Calculated properties

* tetragonal Y2Sc2CSb2 (space group I4/mmm, No. 139): HSE06 hybrid DFT (remark: doubtful: it includes the strain energy of another functional's geometry) ΔHf -1.11 eV/atom
* trigonal Ga2TeS (space group P-3m1, No. 164), nanosheet, 1-layer: r2SCAN+D3(BJ) hole eff. mass (directional harmonic avg.) 0.187 m_0
* Hf2TiInC (space group P2/m): HSE06 hybrid DFT density of states within about 0.4 eV of the Fermi energy 0.502 states/eV per atom
* orthorhombic Au4ZnGe(100) (space group Fddd, No. 70), t_film = 9.4 Å: optPBE-vdW electron work function 4.79 eV
* orthorhombic K2Sr2STe2 (space group Immm, No. 71): r2SCAN meta-GGA ΔHf -1.64 eV/atom
* YNi2Zn4, film, in (100) orientation,, ≈10-Å-thick layer with the outermost Zn substituted by Hg, indices in the ordered crystal's lattice basis: DFT-LDA electron work function 4.69 eV
* tetragonal AgCuAsO4 (space group I-4, No. 82): mBEEF maximum local spin moment 0.669 Bohr magnetons
* Ti2ZnN MAX phase: r2SCAN meta-GGA calculated E_gap 0.00 eV
* PtCu3 (space group P63/mmc), (0001) surface, 4.2 Å film: BLYP electron work function 4.83 eV
* orthorhombic SrLaAg10 (space group Pmmm, No. 47), substitutional gold on the silver site (site 2 of 5), substitution level 1/20: r2SCAN meta-GGA unit cell dimension a 4.614 Å, cell length b 5.655 Å, c-axis length 9.848 Å, mean dopant-site bond length (CN = 8) 2.856 Å, ΔV_atom/V_atom -0.052 %
* rhombohedral SnGe9Si6 (space group R3m, No. 160), neutral germanium vacancy (site 7 of 9), supercell of 48 atoms: r2SCAN meta-GGA mean radial displacement of the defect's first coordination shell (positive outward) -0.604 Å, maximum host-atom displacement 2.253 Å
* rhombohedral CeLaO2 (space group R-3m, No. 166), substitutional yttrium on the lanthanum site, substitution level 1/7: r2SCAN meta-GGA density of states within about 0.4 eV of the Fermi energy 1.083 states/eV per atom
* orthorhombic VCr5(010) (space group Cmmm, No. 65), t_film = 12.0 Å: DFT (PBEsol) density of states within about 0.2 eV of the Fermi energy 0.788 states/eV per atom
* 1T-hafnium disulfide, substitutional gadolinium on the hafnium site, substitution level 1/9: rVV10+SOC (remark: doubtful) net spin magnetization integrated over the cell 6.909 Bohr magnetons, maximum local spin moment 6.699 Bohr magnetons, magnitude of the largest atomic orbital magnetic moment 0.031 Bohr magnetons
* orthorhombic WSnS3Se(110) (space group Imm2, No. 44), t_film = 5.1 Å: DFT (PBEsol) surface energy per unit area 0.26 J m⁻²
* Rb2SrSnTe4 (space group I-42m), (001) surface, 11.9 Å film: r2SCAN meta-GGA CBM depth below vacuum 4.00 eV
* trigonal RhPt2Ga2(10-11) (space group P-3m1, No. 164), t_film = 8.8 Å: HSE12 electron work function 5.07 eV
* rhombohedral PtTe (space group R-3m, No. 166), substitutional sodium on the platinum site, substitution level 1/14: rVV10 density of states within about 0.4 eV of the Fermi energy 0.548 states/eV per atom
* K2CuP (space group Cmcm), neutral P-on-Cu antisite, 32-atom cell: BLYP+D3(BJ) calculated maximum bandgap in the neighbourhood of the Fermi energy 0.835 eV, calculated HOMO-LUMO energy gap ΔEHL 0.835 eV
* Ba2ScPd4Sn3 (space group P-4m2), neutral Sc-on-Pd antisite (site 3 of 3), 30-atom cell, from the pure elements: DFT (PBEsol) defect formation energy 2.08 eV
* CsY2F7 (space group Cmmm), O substituting for F (site 2 of 3), 1 in 21: r2SCAN meta-GGA net spin magnetization integrated over the cell 1 Bohr magnetons, maximum local spin moment 0.898 Bohr magnetons
* tetragonal BaPdSiGe2(100) (space group I4mm, No. 107), t_film = 6.8 Å: HSE06 hybrid DFT (remark: doubtful: it includes the strain energy of another functional's geometry) surface energy per unit area 0.78 J m⁻²
* trigonal BaZnS2O8 (space group P-3, No. 147): GW (G0W0 from r2SCAN) calculated maximum bandgap in the neighbourhood of the Fermi energy 8.302 eV, calculated HOMO-LUMO energy gap ΔEHL 8.302 eV
* cubic Ba2HfMoO6 (space group Fm-3m, No. 225), substitutional cesium on the barium site, substitution level 1/8: mBEEF density of states within about 0.4 eV of the Fermi energy 0.271 states/eV per atom, spin polarization near the Fermi level 98.70 %, net spin magnetization integrated over the cell 6.999 Bohr magnetons, maximum local spin moment 1.468 Bohr magnetons